DFT results

## cobalt metal (#194), step edge parallel to [1̄21̄0] (vicinal tilt toward (0001)) between (101̄1) terraces, unreconstructed, terrace ending in a close pair of planes, one layer high, from the vicinal (30-34) surface with terraces 14.5 Å wide, second lowest-energy edge termination in PBEsol, whose least coordinated atom is Co with 7 neighbours, for the Co atom with 10 neighbours within 2.92 Å
PBEsol results
outward relaxation perpendicular to the vicinal surface relative to the bulk-terminated position: 0.06 Å
mean bond-length relaxation (d − d_bulk)/d_bulk: -0.1 %
centroid of the occupied d-projected DOS with respect to E_F: -2.10 eV
site-resolved magnetic moment: 1.68 Bohr magnetons

## boron monophosphide (#216), (110) surface, 19.2 Å slab, relaxed in the 1×1 cell, cut between atomic planes 1.60 Å apart, with B and P outermost on both sides, for the P atom 1.73 Å below the outermost atom
r2SCAN results
outward relaxation relative to the bulk-terminated position: 0.00 Å
lateral atomic relaxation from the bulk-truncated position: 0.02 Å
q_Bader: -0.66 e
shortest P-B interatomic distance: 1.89 Å

## lithium metaniobate (#161), (101̄1) surface, LiNbO3-type structure, 16.9 Å slab, relaxed in the 1×1 cell, a corrugated cut whose sides interlock by 0.60 Å, with O outermost on both sides, on one of the slab's two faces, for the Li atom 0.54 Å below the outermost atom
r2SCAN results
remark: may depend on the slab's thickness; the slab may have begun to change phase, so it may depend on the thickness
outward relaxation relative to the bulk-terminated position: 1.43 Å
lateral atomic relaxation from the bulk-truncated position: 1.29 Å
q_Bader: 0.90 e
shortest Li-O interatomic distance: 1.803 Å